rhombohedral Cs3Al2GaBi3H3 (R3) by DFT-HSE06 (remark: doubtful) => hole mass (harmonic mean over directions) 0.112 m_e
orthorhombic FeGeOSe (Pca2_1) by r²SCAN+rVV10 (remark: not the ground state; doubtful) => hole mass (harmonic mean over directions) 0.774 m_e
HfTeSe4 (P2/m), sheet, 3 layers by DFT (LDA) (remark: doubtful) => hole mass (harmonic mean over directions) 0.240 m_e
triclinic Mg2AgAuIn2Te6 (P1) by AK13 (remark: doubtful) => hole mass (harmonic mean over directions) 0.679 m_e
Ca6S2OCl6 (P-31m) by HISS => hole mass (harmonic mean over directions) 1.542 m_e
tetragonal Zr2Pt2GaBi (I-42d) by DFT (LDA) => hole mass (harmonic mean over directions) 0.495 m_e
tetragonal In2Se5 (I4/m) by DFT-r2SCAN => hole mass (harmonic mean over directions) 0.699 m_e
trigonal ordered Ga0.25Al0.75As0.75Sb0.25 (P3m1) by DFT-r2SCAN => hole mass (harmonic mean over directions) 0.262 m_e
NaLiBe2As2 (P-3m1) by DFT-r2SCAN => hole mass (harmonic mean over directions) 0.358 m_e
monoclinic ordered Cu2ZnSi0.5Ge0.5S4 (C2) by DFT-r2SCAN => hole mass (harmonic mean over directions) 0.638 m_e
rhombohedral ZrOHBr (R3m) by rev-vdW-DF2 => hole mass (harmonic mean over directions) 1.664 m_e
monoclinic calcium diselenite (C2/c) by DFT-PBEsol => hole mass (harmonic mean over directions) 2.982 m_e